Computed values

With r2SCAN+rVV10, we obtain for a freestanding HfO2 membrane with (010) faces and 6 cation layers, derived from the polar oIII polymorph (Pca2_1) (polar c axis, 2×1 supercell, clean surfaces) (remark: not checked against measurements; the k-mesh can miss a band edge) an electron affinity (from the bulk band edge, face with the higher vacuum level) of 3.58 eV and an electron affinity (from the bulk band edge, face with the lower vacuum level) of 3.55 eV.

With r2SCAN+rVV10, we obtain for a slab model of the tetragonal Hf0.5Zr0.5O2 (112) surface (P42/nmc, free-standing, 8 cation layers) (Miller indices referred to a 3.6 × 3.6 × 5.2 Å cell, alternating Hf and Zr planes, 1 H2O adsorbed per 37 Å² cell on each surface) (remark: not checked against measurements; it may have no barrier to the lower form; sensitive to the arrangement of H; only metastable; the k-mesh can miss a band edge) an electron affinity (from the bulk band edge, face with the higher vacuum level) of 3.18 eV and an electron affinity (from the bulk band edge, face with the lower vacuum level) of 2.96 eV.

With HSE06 on r2SCAN+rVV10 geometries, we obtain for a free-standing (010) slab of monoclinic (P21/c) ZrO2 with 6 cation layers (under -1.5% biaxial strain, clean surfaces) (remark: not checked against measurements; the k-mesh can miss a band edge) an electron affinity (from the bulk band edge, mean of both faces) of 3.64 eV.